{"formula": "interstitial O near the interface of Al2O3 on cation-terminated In0.5Ga0.5As(001)", "case": "0.8 Å into the In0.5Ga0.5As from interface 2, the lower cation-terminated (001) face of In0.5Ga0.5As against Al2O3, bonded to 1 As + 1 In at charge 0, bonded to 1 Ga + 2 In at charge -2", "xc": "HISS", "remark": "one site in one model; one charge is only metastable; the same calculation in HSE06 missed its lab check", "0/-1 trap level above the In0.5Ga0.5As valence band edge [eV]": 2.14, "0/-2 trap level above the In0.5Ga0.5As valence band edge [eV]": 1.03, "-1/-2 trap level above the In0.5Ga0.5As valence band edge [eV]": -0.08}